Computed values

TPSS run on Ni2CuGa (P4/mmm) (remark: doubtful) finished: mean Fermi speed = 3.914 10⁵ m/s
DFT-HSE06 run on intermetallic Ba2ZnCd (Imm2, No. 44) finished: mean Fermi speed = 4.286 10⁵ m/s